Calculations on HF-mediated Si–N bond cleavage in the Si(NH2)2F-NH2 cluster model of SiN_x in water (3 extra explicit H2O, [etchant] = 1 M, associative pathway) with ωB97M-V/SMD//B3LYP-D4 (remark: this method missed its lab check; ωB97M-V's Si-N barriers are far below those from measured etch rates) yield a largest free energy barrier at 25 °C measured from the reactants or any preceding minimum of 23.7 kJ mol⁻¹ and a lg(k/s⁻¹) per bond from Eyring theory at 25 °C and c(etchant) = 1 mol/L of 8.6.
Calculations on 2-atom Pt cluster on CH3-covered Si(111) with full coverage of one CH3 on each top-layer Si atom (most stable cluster geometry obtained, surface reaction not included) with r2SCAN+rVV10 (remark: this method missed its lab check; includes a reaction with the surface; rests on an intact structure that is metastable against reacting with the surface) yield an island binding energy per atom with respect to well-separated adatoms (> 0 if bound) of -1.73 eV and a binding energy of one atom to the rest of the adsorbed cluster, relative to an isolated adatom (positive if bound) of -3.47 eV.
Calculations on the ZrF⁺ + H + 2e⁻ channel in electron ionization of gaseous ZrHF with B2GP-PLYP-D3(BJ)//ωB97X-D3(BJ) (remark: not checked against measurements) yield a thermochemical threshold Eth(0 K) of 9.60 eV.
With r2SCAN+rVV10, we obtain for the reaction O-H* + Hf(NEtMe)4 → O-Hf(NEtMe)3* + HNEtMe (Hf(NEtMe)4 = tetrakis(ethylmethylamido)hafnium) at a full inhibitor layer of bis(dimethylamino)dimethylsilane (bound by SiMe2(NMe2)2 + H* → SiC4H12N* + C2H7N; 1.7 per nm²) on amorphous HfO2 with 6.7 OH per nm² (1.19 nm² cell) (remark: not checked against measurements; a surface atom is drawn up, over an unknown barrier; one patch of a glass that a learned potential made) an adsorbed-product state energy with respect to the isolated reactants of -0.29 eV and a reaction energy between isolated reactants and isolated products of 0.23 eV.
Calculations on the gas-phase reaction InH2(SiH3) → InH(SiH3) + H with r2SCAN-D4//PBE0-D3(BJ) (remark: not checked against measurements) yield a bond dissociation energy at 298 K (as an enthalpy) of 282.6 kJ mol⁻¹.
With B2GP-PLYP-D3(BJ)//ωB97X-D3(BJ), we obtain for the BCl(NH3)⁺ + Cl + 2e⁻ channel in electron ionization of gaseous BCl2(NH3) (remark: not checked against measurements) a thermochemical threshold Eth(0 K) of 10.78 eV.
With a collision-limit estimate on PBE0-D3(BJ), we obtain for the gas-phase reaction TaCl5(NHMe2) → TaCl5 + HNMe2 (remark: not checked against measurements) a log10 of the upper limit to the high-pressure-limit rate constant (s⁻¹) at 200 °C of 5.5, a log10 of the upper limit to the high-pressure-limit rate constant (s⁻¹) at 300 °C of 7.7 and a log10 of the upper limit to the high-pressure-limit rate constant (s⁻¹) at 400 °C of 9.3.
With transition-state theory on optB88-vdW//r2SCAN+rVV10 (no better than guessing on published processes), we obtain for the initial uptake of RuO4 after the inhibitor 1,2,4-triazole (100 Pa; a full layer wherever it stays) on clean Ru(0001) vs. amorphous SiO2 with 4.1 OH/nm² (under 10 Pa of precursor) (remark: r2SCAN+rVV10 missed its lab check on sticking probabilities; first steps on ideal surfaces, not a film's selectivity; one patch of a glass that a learned potential made; the limits are for a further step that takes 1 s or no time; the slab has a lower form; this approach missed its lab check on selectivity; uptake on Ru(0001) may be too high) a lower bound on log10 of the ratio of uptake rates, Ru(0001) to SiO2, at 150 °C of 10.1, a lower bound on log10 of the ratio of uptake rates, Ru(0001) to SiO2, at 250 °C of 9.0, an upper limit of log10(R_Ru(0001)/R_SiO2) for uptake at 150 °C of 22.2 and an upper limit of log10(R_Ru(0001)/R_SiO2) for uptake at 250 °C of 21.1.
Calculations on the CH3C(C)NCHCHN adsorbate on the Al/Ni-terminated NiAl(110) facet with optB88-vdW//rev-vdW-DF2 (remark: the same calculation in rev-vdW-DF2 missed its lab check) yield an E_f [CH4(g)/NH3(g)/H2(g) reference] of 6.03 eV.
With r2SCAN, we obtain for an O atom (bonded to 2 In and 2 Zn; 3.94 Å from the defect) at interstitial H (charge +1; as a hydroxyl; nearest metals Ga at 2.4 Å, Zn at 2.4 Å, Zn at 2.6 Å, Zn at 2.9 Å and Zn at 3.2 Å) in a-InGaZnO4 (cooling rate 270 K/ps) (remark: such values missed their lab check; a learned potential made the glass) a C_Q(¹⁷O) of 3.22 MHz and an EFG asymmetry parameter η of 0.84.
Calculations on *CHNH2 decomposition to *NH2 + *CH over the Ni/Si-terminated (010) facet of NiSi (lattice constants b < a < c) with RPBE//rev-vdW-DF2 yield a transition-state energy relative to the adsorbed reactant of 0.98 eV.
Calculations on thermal ALD of MoSi2 on Si-terminated tetragonal MoSi2(112) from Mo(CO)6, then SiH4 (doses: 10 Pa for 2 s then 100 Pa for 10 s, with 5 s purges) with a mean-field microkinetic model on rev-vdW-DF2 (worse than guessing on published processes) (remark: this model missed its lab check; the model has no sink for the precursor's carbon, so any that stays limits growth; saturation is unsure, as dense layers rebuild the surface; no growth of MoSi2; that may be false, as this functional puts deposition too far uphill) yield a net Mo gain per ALD cycle at a substrate temperature of 100 °C of 0.00 atoms/nm², a net Si gain per ALD cycle at a substrate temperature of 100 °C of 0.00 atoms/nm², a net Mo gain per ALD cycle at a substrate temperature of 200 °C of 0.00 atoms/nm², a net Si gain per ALD cycle at a substrate temperature of 200 °C of 0.00 atoms/nm², a net Mo gain per ALD cycle at a substrate temperature of 400 °C of 0.0076 atoms/nm² and a net Si gain per ALD cycle at a substrate temperature of 400 °C of 0.015 atoms/nm².